HSE06 run on Ag2 Al1 In1 Se4 (I-4), chromium atom occupying an indium lattice site finished: (+1/0) charge transition level above the VBM = 0.14 eV, (+1/0) charge transition level below the CBM = 1.47 eV, (0/-1) charge transition level above the VBM = 0.95 eV, (0/-1) charge transition level below the CBM = 0.65 eV
HSE06 run on polar orthorhombic ZrO2, silicon atom occupying a zirconium lattice site finished: (-1/-2) charge transition level above the VBM = 4.90 eV, (-1/-2) charge transition level below the CBM = 0.61 eV
HSE06 run on As1 Ru1 Te1 (P2_1/c), fluorine atom occupying a tellurium lattice site finished: (+1/0) charge transition level above the VBM = 1.11 eV, (+1/0) charge transition level below the CBM = 0.53 eV
HSE06 run on sphalerite (ZnS), carbon atom occupying a sulfur lattice site finished: (+2/+1) charge transition level above the VBM = 0.43 eV, (+2/+1) charge transition level below the CBM = 2.94 eV, (+1/0) charge transition level above the VBM = 0.72 eV, (+1/0) charge transition level below the CBM = 2.65 eV, (0/-1) charge transition level above the VBM = 1.00 eV, (0/-1) charge transition level below the CBM = 2.37 eV
r2SCAN with HSE06 band edges run on Ba1 La2 S5 Zn1 (I4/mcm), magnesium atom occupying a lanthanum lattice site finished: (+1/-1) charge transition level above the VBM = 0.60 eV, (+1/-1) charge transition level below the CBM = 1.74 eV
HSE06 run on Al1 La3 S7 Zn1 (P6_3), aluminum on the zinc site finished: (+1/0) charge transition level above the VBM = 2.38 eV, (+1/0) charge transition level below the CBM = 0.93 eV, (0/-1) charge transition level above the VBM = 2.60 eV, (0/-1) charge transition level below the CBM = 0.71 eV
r2SCAN with HSE06 band edges run on Bi1 Cu2 La1 O2 S2 (P4mm), fluorine atom occupying a sulfur lattice site, Wyckoff site 1b, x = 0.5, y = 0.5, z = 0.83 finished: (+1/0) charge transition level above the VBM = 1.42 eV, (+1/0) charge transition level below the CBM = 0.00 eV
r²SCAN run on sinoite (Si2N2O), aluminum atom occupying a silicon lattice site neighboring oxygen on the nitrogen site (remark: the host may rearrange around Al_Si–O_N(-2)) finished: (0/-2) charge transition level above the VBM = 4.80 eV
DD-RSH-CAM run on Hg2P2Se6 (C2/c), Br on Se's site, site 8f at 0.21 0.11 0.16 finished: (+1/-1) charge transition level above the VBM = 1.47 eV, (+1/-1) charge transition level below the CBM = 0.67 eV
r2SCAN with HSE06 band edges run on LaZnPO (P4/nmm), Mg on La's site finished: (0/-1) charge transition level above the VBM = 0.02 eV, (0/-1) charge transition level below the CBM = 1.42 eV
r2SCAN with HSE06 band edges run on Al1 As1 S1 Zn1 (R3m), oxygen atom occupying an arsenic lattice site (remark: further charges may be stable) finished: (+1/-1) charge transition level above the VBM = 1.63 eV, (+1/-1) charge transition level below the CBM = 0.64 eV
DD-RSH-CAM run on N1 O6 Ta3 (Cm), nitrogen vacancy, Wyckoff site 2a, x = 0.94, y = 0, z = 0.79 (remark: further charges may be stable; By its imaginary polar vibration the perfect crystal would distort at 0 K, and these numbers are for the undistorted form) finished: (+3/+2) charge transition level above the VBM = 3.17 eV, (+3/+2) charge transition level below the CBM = 1.04 eV, (+2/+1) charge transition level above the VBM = 3.42 eV, (+2/+1) charge transition level below the CBM = 0.79 eV
r2SCAN+rVV10 with HSE06 band edges run on rhombohedral BiI3, tellurium atom occupying an iodine lattice site finished: (+3/+1) charge transition level above the VBM = 0.61 eV, (+3/+1) charge transition level below the CBM = 2.47 eV, (+1/0) charge transition level above the VBM = 0.74 eV, (+1/0) charge transition level below the CBM = 2.34 eV, (0/-1) charge transition level above the VBM = 1.10 eV, (0/-1) charge transition level below the CBM = 1.99 eV
HSE06 run on ordered Hf0.5Zr0.5O2 (Pc), strontium atom occupying a hafnium lattice site, ordered arrangement of the alloy atoms (remark: the host may rearrange around Sr_Hf(+1)) finished: (+1/0) charge transition level above the VBM = 0.70 eV, (+1/0) charge transition level below the CBM = 4.89 eV
HSE06 run on O8 V2 W1 (Cm), interstitial vanadium finished: (+5/+4) charge transition level above the VBM = 1.56 eV, (+5/+4) charge transition level below the CBM = 1.11 eV
HSE06 run on BaLaAuTeSe2 (Cmcm), Se vacancy (remark: further charges may be stable) finished: (+2/0) charge transition level above the VBM = 0.43 eV, (+2/0) charge transition level below the CBM = 1.33 eV
r2SCAN with HSE06 band edges run on ordered Hf0.75Ti0.25O2 (P-1), aluminum atom occupying a hafnium lattice site, site multiplicity 2, Wyckoff letter i, coordinates 0.22, 0.29, 0.48 finished: (+1/-1) charge transition level above the VBM = 1.12 eV, (+1/-1) charge transition level below the CBM = 3.46 eV
HSE06 run on pseudowollastonite (CaSiO3) (C2/c), calcium vacancy, Wyckoff site 4a, x = 0, y = 0, z = 0 finished: (-1/-2) charge transition level above the VBM = 1.21 eV, (-1/-2) charge transition level below the CBM = 5.33 eV
HSE06 run on TiAs2O7 (C2/c), Nb on Ti's site finished: (+1/0) charge transition level above the VBM = 3.92 eV, (+1/0) charge transition level below the CBM = 0.66 eV, (0/-1) charge transition level above the VBM = 4.06 eV, (0/-1) charge transition level below the CBM = 0.52 eV
r2SCAN+rVV10 with HSE06 band edges run on Br1 Cu1 Hg1 Se1 (Pmma), mercury on the copper site (remark: further charges may be stable) finished: (+1/-1) charge transition level above the VBM = 1.23 eV, (+1/-1) charge transition level below the CBM = 0.58 eV
HSE06 run on bismuthinite (Bi2S3) (Pnma), Bi on S's site, site 4c at 0.21 0.25 0.31 (remark: further charges may be stable) finished: (+3/+1) charge transition level above the VBM = 1.10 eV, (+3/+1) charge transition level below the CBM = 0.89 eV, (+1/-1) charge transition level above the VBM = 1.31 eV, (+1/-1) charge transition level below the CBM = 0.68 eV
HSE06 run on GaAl3N4 (P-43m), Mg on Ga's site (remark: further charges may be stable) finished: (0/-1) charge transition level above the VBM = 0.76 eV, (0/-1) charge transition level below the CBM = 3.87 eV
PBE0 run on o-HfO2 (Pca2_1), titanium atom occupying a hafnium lattice site neighboring an yttrium atom occupying a hafnium lattice site finished: (0/-1) charge transition level above the VBM = 1.11 eV, (-1/-2) charge transition level above the VBM = 4.36 eV, (-2/-3) charge transition level above the VBM = 5.82 eV
HSE06 run on h-BN (P63/mmc), Sr on B's site finished: (+1/0) charge transition level above the VBM = 1.46 eV, (+1/0) charge transition level below the CBM = 4.06 eV, (0/-1) charge transition level above the VBM = 2.40 eV, (0/-1) charge transition level below the CBM = 3.11 eV
r2SCAN with HSE06 band edges run on Ba1 P10 Si7 (P1), carbon atom occupying a phosphorus lattice site, Wyckoff site 1a, x = 0.35, y = 0.43, z = 0.25 finished: (0/-1) charge transition level above the VBM = 0.39 eV, (0/-1) charge transition level below the CBM = 0.99 eV
r2SCAN+rVV10 with HSE06 band edges run on kermesite (Sb2OS2) (P-1), F on O's site, site 2i at 0.03 0.4 0.07 (remark: further charges may be stable) finished: (+1/0) charge transition level above the VBM = 1.94 eV, (+1/0) charge transition level below the CBM = 0.01 eV
HSE06 run on Mg3Se2S (Cc), interstitial S finished: (0/-2) charge transition level above the VBM = 3.04 eV, (0/-2) charge transition level below the CBM = 0.81 eV
HSE06 run on Sr4SeS3 (C2/m), F on S's site, site 4i at 0.25 0 0.75 finished: (+1/0) charge transition level above the VBM = 3.22 eV, (+1/0) charge transition level below the CBM = 0.05 eV
DD-RSH-CAM run on Bi1 Sb3 Te6 (Cm), interstitial hydrogen atom (remark: further charges may be stable) finished: (+1/-1) charge transition level above the VBM = 0.27 eV, (+1/-1) charge transition level below the CBM = 0.10 eV
r2SCAN with HSE06 band edges run on Li2 Mg1 Si1 (P-43m), silicon vacancy (remark: further charges may be stable) finished: (+2/+1) charge transition level above the VBM = 0.42 eV, (+2/+1) charge transition level below the CBM = 0.07 eV, (+1/0) charge transition level above the VBM = 0.48 eV, (+1/0) charge transition level below the CBM = 0.02 eV
r2SCAN with HSE06 band edges run on O8 Sn1 Te3 (Ia-3), carbon atom occupying an oxygen lattice site, Wyckoff site 16c, atomic coordinates 0.17, 0.17, 0.17 (remark: further charges may be stable) finished: (+4/-2) charge transition level above the VBM = 2.84 eV, (+4/-2) charge transition level below the CBM = 1.81 eV
r2SCAN with HSE06 band edges run on CsCa(N3)3·H2O (P-1), F on O's site finished: (+1/-1) charge transition level above the VBM = 2.33 eV, (+1/-1) charge transition level below the CBM = 3.08 eV